| Crystal | Case | Theory | Remark | Minimum Ru-Ru bond length between adsorbate and surface [Å] | Minimum adsorbate–surface N–Ru distance [Å] | Minimum adsorbate–surface C–Ru distance [Å] | Largest C-N bond length inside the adsorbate [Å] | Longest C-C bond length in the adsorbate [Å] | Largest Ru-N bond length inside the adsorbate [Å] |
|---|---|---|---|---|---|---|---|---|---|
| Ru(Me-amd)2(CO) adsorbed on Ru(10-15) | Me-amd: N,N'-dimethylacetamidinate | rev-vdW-DF2 | some starts fell apart, so it may be short-lived | 2.59 | 2.08 | 2.05 | 1.49 | 1.51 | 2.31 |